Formula, Space group, measured, Functional, Result
iron zinc germanide Fe6ZnGe6, "P6/mmm, no. 191", -, r²SCAN, volumetric mass density 7.69 g/cm3; energy above the lowest-energy combination of other phases 96 meV atom⁻¹; energy of cohesion 4.01 eV atom⁻¹; density of states at the Fermi energy 0.35 per eV per atom
sodium copper manganese sulfide NaCuMnS2, "P2_1/m, no. 11", -, r²SCAN, volumetric mass density 3.76 g/cm3; energy above the lowest-energy combination of other phases 19 meV atom⁻¹; energy of cohesion 3.77 eV atom⁻¹
HgKBO3, "P2_1/m, no. 11", -, PBEsol, volumetric mass density 5.30 g/cm3
intermetallic GdIr, "Pm-3m, no. 221", -, r²SCAN, volumetric mass density 14.12 g/cm3; energy of cohesion 6.34 eV atom⁻¹; density of states at the Fermi energy 0.22 per eV per atom
B2O3, "Cc, no. 9", "B2O3 (amorphous): density = 1.84 g/cm³ (commercial glass, from specific gravity); B2O3 (phase not stated): cohesive energy = 6.467 eV per atom (heats of formation)", r²SCAN, volumetric mass density 3.22 g/cm3; energy above the lowest-energy combination of other phases 88 meV atom⁻¹; energy of cohesion 6.64 eV atom⁻¹
hafnium mercury selenide Hf2HgSe, "P-6m2, no. 187", -, r²SCAN, volumetric mass density 12.75 g/cm3; energy of cohesion 4.52 eV atom⁻¹; density of states at the Fermi energy 0.94 per eV per atom
SrB2O3F2, "P2_12_12_1, no. 19", -, r²SCAN, volumetric mass density 4.09 g/cm3; energy above the lowest-energy combination of other phases 9 meV atom⁻¹; energy of cohesion 6.25 eV atom⁻¹
LuCd2Al, Fm-3m, -, r²SCAN, volumetric mass density 8.45 g/cm3; energy of cohesion 2.63 eV atom⁻¹; density of states at the Fermi energy 0.19 per eV per atom